{"compound": "quadruple perovskite LaCr4Cu3O12", "method": "PBEsol+DMFT", "largest long-lived d-shell local moment in the paramagnetic state [μ_B]": 2.248, "largest instantaneous d-shell moment m_inst [μ_B]": 2.611}
{"compound": "hexagonal Mn4AuC2As", "space_group": "P-6m2", "system": "neutral vacancy on the Mn sublattice (site 2 of 2), 32-atom simulation cell", "method": "PBEsol+DMFT", "largest long-lived d-shell local moment in the paramagnetic state [μ_B]": 2.504, "largest instantaneous d-shell moment m_inst [μ_B]": 2.950}
{"compound": "hexagonal Zr6FeGa2", "space_group": "P-62m", "method": "PBEsol+DMFT", "largest long-lived d-shell local moment in the paramagnetic state [μ_B]": 0.174, "largest instantaneous d-shell moment m_inst [μ_B]": 1.761}
{"compound": "monoclinic La2ScPdO6", "space_group": "C2/m", "method": "PBEsol+DMFT", "largest long-lived d-shell local moment in the paramagnetic state [μ_B]": 0.745, "largest instantaneous d-shell moment m_inst [μ_B]": 1.178}
{"compound": "orthorhombic VSnS3Se", "space_group": "Ima2", "system": "Cl replacing Se, 25% Cl-doped", "method": "PBEsol+DMFT", "largest long-lived d-shell local moment in the paramagnetic state [μ_B]": 1.674, "largest instantaneous d-shell moment m_inst [μ_B]": 2.228}
{"compound": "monoclinic Zr3PdNi3P4", "space_group": "Pm", "method": "PBEsol+DMFT", "largest long-lived d-shell local moment in the paramagnetic state [μ_B]": 0.021, "largest instantaneous d-shell moment m_inst [μ_B]": 1.000, "mass enhancement factor": 1.101}
{"compound": "trigonal VPt3S8", "space_group": "P-3m1", "system": "Ta replacing Pt (site 1 of 2), 1-in-9 replacement", "method": "PBEsol+DMFT", "largest long-lived d-shell local moment in the paramagnetic state [μ_B]": 1.136, "largest instantaneous d-shell moment m_inst [μ_B]": 2.025}
{"compound": "monoclinic Cd2MnSbO6", "space_group": "C2/m", "system": "Zn replacing Cd, 1-in-8 replacement", "method": "PBEsol+DMFT", "remark": "not the ground state", "largest long-lived d-shell local moment in the paramagnetic state [μ_B]": 3.910, "largest instantaneous d-shell moment m_inst [μ_B]": 3.987}